Calculated properties

* melt-quenched amorphous InGaZnO4 (quench rate 3 K/ps), Ga atom (with a share of the trapped electrons; neighbours O at 1.85, 1.86 and 1.95 Å; nearest metal In at 2.62 Å; 1.54 Å from the defect) at an O vacancy (charge 0; the missing O was bonded to 2 In and 1 Ga; nearest metals Ga at 1.5 Å, In at 1.8 Å, In at 2.4 Å, Zn at 3.2 Å and Zn at 3.2 Å): HSE06 ΔSCF on r2SCAN geometries (remark: not checked against measurements; a learned potential made the glass) Ga 2p binding energy relative to the average for gallium in the defect-free film -0.37 eV